Computed values

AlZnTi in Immm by PBEsol+DMFT → theoretical band gap 0.00 eV